Simulation summary

r2SCAN+rVV10 gives Fm-3m NbN(100) on Amm2 BaTiO3(100) a minimum interfacial distance of 2.06 Å and an interfacial dipole energy of -1.16 eV.